Simulation summary

ZrVRu2 [Fm-3m] was studied in r2SCAN, where its CIE 1976 lightness equals 82, its CIELAB a* equals 0.00, its yellowness (b*) equals -1 and its chroma in the CIE L*a*b* colour space equals 1. NbIr₂Pt [P4/mmm] was studied in r2SCAN, where its CIE 1976 lightness equals 83, its CIELAB a* equals 0.00, its yellowness (b*) equals -2 and its chroma in the CIE L*a*b* colour space equals 2. Mg₄Pt₅In [P4/mmm] was studied in r2SCAN, where its CIE 1976 lightness equals 80, its CIELAB a* equals 3, its yellowness (b*) equals 1 and its chroma in the CIE L*a*b* colour space equals 4. Y3Zn4Si2 [C2/m] was studied in r2SCAN, where its CIE 1976 lightness equals 73, its CIELAB a* equals 3, its yellowness (b*) equals 1 and its chroma in the CIE L*a*b* colour space equals 3. CaAuSb [P6₃/mmc] was studied in r2SCAN, where its CIE 1976 lightness equals 77, its CIELAB a* equals 0.00, its yellowness (b*) equals 3 and its chroma in the CIE L*a*b* colour space equals 3. YZrCu [C2/m] was studied in r2SCAN, where its CIE 1976 lightness equals 81, its CIELAB a* equals 1, its yellowness (b*) equals 1 and its chroma in the CIE L*a*b* colour space equals 2. Ti₃RhN [Cmcm] was studied in r2SCAN, where its CIE 1976 lightness equals 78, its CIELAB a* equals 0.00, its yellowness (b*) equals 7 and its chroma in the CIE L*a*b* colour space equals 7. Within r2SCAN, Ti2Cu4Zn3 [P-3m1] is found to have a CIE 1976 lightness of 71, a CIELAB a* of 4, a yellowness (b*) of 2 and a chroma in the CIE L*a*b* colour space of 4.